[HSE06] Bi2Ge3O9 [P63/m]: magnetic moment per atom = 0.00 μB/atom
[r2SCAN, from the Fermi surface] Np2Ni3Si [P63/mmc]: mean plasma energy ħω_p = 2.04 eV